PET-OMat-S (machine-learned potential) gives Ni-site Cu in NiV$_7$ in Im-3m, #229 (1 in 4) a substitution energy of 0.87 eV.
DFT (PBEsol) gives S-site Se (3-fold site) in Chevrel-phase Mo$_3$S$_4$ (1 in 16) a substitution energy of 0.29 eV.
v2-sregTM predicts that Al$_3$CuSc$_2$YGe$_2$(110) surface in Amm2, #38 (7.6 Å film) has an electron work function of 3.73 eV.
As measured, Te (phase not stated) has a work function of 4.95 eV (listed as electronic, not thermal, work function). r2SCAN meta-GGA gives the (311) surface plane of tellurium (Te) in Pm-3m, #221 (10.5 Å film) an electron work function of 4.92 eV.
DFT (PBEsol) gives the (100) surface of LaPdGeP in P4/nmm (10.4 Å film) an electron work function of 3.80 eV.
optB88-vdW gives GaNb$_4$C$_2$P(11-20) surface in P-6m2, #187 (6.4 Å film) (remark: doubtful: it includes the strain energy of another functional's geometry) a γ$_{surf}$ of 2.67 J m-2.
HSE12s gives IrRh$_3$Ge$_4$ in Pm, #6 a DOS within ~0.4 eV of E$_F$ of 0.360 states/eV per atom.
mBEEF predicts that neutral interstitial C in Ag$_3$Au$_2$Y$_3$ in P31m, #157 (24-atom cell) has a DOS within ~0.4 eV of E$_F$ of 0.521 states/eV per atom.
r2SCAN meta-GGA predicts that the neutral N self-interstitial in Ga$_7$N$_2$P$_3$As$_2$ in P1, #1 (28-atom cell) has a total spin moment per cell of 1 μ_B and a largest atomic spin magnetic moment of 0.160 μ_B.
DFT-LDA gives Ir$_8$Nb(110) surface in I4/mmm, #139 (5.8 Å film) a theoretical bandgap energy of 0.00 eV.
DFT (PBEsol) predicts that Sc5CuS8 in F-43m has a CBM effective mass of 0.57 m_e.
DFT (PBEsol) gives InZn$_3$Ag$_4$Sr$_2$ in C222, #21 a DOS within ~0.4 eV of E$_F$ of 0.480 states/eV per atom.
HISS gives La2Rh4AlGe3 in P-4m2 a DOS within ~0.4 eV of E$_F$ of 0.475 states/eV per atom.
r2SCAN meta-GGA gives Pt-site Cu in AuPtCa$_2$ in Amm2, #38 (1 in 6) a substitution energy of 1.55 eV.
OFR2 gives titanium nitride (TiN) a DOS within ~0.4 eV of E$_F$ of 0.421 states/eV per atom.
r²SCAN+SOC predicts that a neutral Ca-site vacancy in GaZn$_3$Pt$_4$Ca$_2$ in P-4m2, #115 (30-atom cell) has a DOS within ~0.4 eV of E$_F$ of 0.302 states/eV per atom.
r2SCAN meta-GGA predicts that a neutral Zr vacancy in ZrTaNb2 in P4/mmm (32-atom cell) has a DOS within ~0.4 eV of E$_F$ of 1.299 states/eV per atom.
PET-OMAD-S (machine-learned potential) predicts that Sn$_2$AgCu$_3$S$_4$Se$_2$ in P1, #1 has a Voigt–Reuss–Hill shear modulus of 20.09 GPa, a Young's modulus (Voigt–Reuss–Hill average) of 54.71 GPa, a highest Γ-point phonon frequency of the simulation cell of 344.1 cm^-1, an alloy formation enthalpy from the Cmc21 parent compounds Ag$_2$SnS$_2$Se and Cu$_2$SnS$_2$Se of 3.521 meV atom⁻¹, a Poisson's ratio from the Hill-averaged bulk and shear moduli of 0.362 and a longitudinal acoustic velocity (polycrystalline average) of 4.181 km s⁻¹.
HISS+SOC predicts that Cd$_2$Cu$_2$Ba$_2$S$_5$(100) surface in C2/m, #12 (19.9 Å film) has an IP of 4.69 eV.
r2SCAN meta-GGA gives a neutral W vacancy (next to 8 Ti and 6 W) in TiW in Pmmn (32-atom cell) a DOS within ~0.4 eV of E$_F$ of 1.253 states/eV per atom.
LAK predicts that B2 potassium fluoride(110) surface (9.0 Å film) (remark: doubtful: it includes the strain energy of another functional's geometry) has a γ$_{surf}$ of 0.45 J m-2.
r²SCAN+rVV10 predicts that a neutral Ir antisite on the Al site (site 1 of 2) in ordered Zr$_{0.5}$Ti$_{0.5}$FeIrAl in P-4m2, #115 (32-atom cell, from the pure elements) (remark: doubtful) has a defect formation enthalpy ΔH$_f$ of 2.28 eV.
HSE06 hybrid DFT gives a neutral Mo-site vacancy in MoW$_2$Ta$_3$ in Pm, #6 (36-atom cell) a DOS within ~0.4 eV of E$_F$ of 0.679 states/eV per atom.
r2SCAN meta-GGA gives a neutral Ga-on-Rh antisite (5-fold site) in Sr2Rh3CuGa4 in P-4m2 (30-atom cell) an average nearest-neighbor outward relaxation at the defect site of 0.082 Å and a largest displacement magnitude among host-lattice atoms of 0.229 Å.